formula; system; theory; remark; distance of closest approach (at 1 eV) [Å]; distance of closest approach (at 3 eV) [Å]; distance of closest approach (at 10 eV) [Å]; distance of closest approach (at 30 eV) [Å]; distance of closest approach (at 100 eV) [Å]; distance of closest approach (at 300 eV) [Å]
Pd + Cd system (two neutral atoms in free space); head-on impact, CM-frame energies, lowest electronic state obtained; scalar-relativistic r2SCAN; not checked against measurements; 2.011; 1.898; 1.706; 1.483; 1.207; 0.950